At the LDA level, Rb2CuAuCl6 in I4/mmm (remark: doubtful) shows a theoretical gap between filled and empty levels of 0.273 eV.

According to PBEsol, Mn2Cr3AlS8 in R-3m, rhombohedral has a theoretical gap between filled and empty levels of 0.034 eV.

At the revPBE0 level, a F-on-O substitution (site 4 of 8) in LaAlTa2O8 in Cm, monoclinic (doped with 12.5% fluorine) shows a theoretical gap between filled and empty levels of 0.000 eV.

According to PBEsol, a vanadium-on-Sr substitution in tetragonal perovskite SrHfO3 (site fraction 1/8) (remark: doubtful: the cell's symmetry or starting geometry may have kept it from a lower structure) has a theoretical gap between filled and empty levels of 0.721 eV.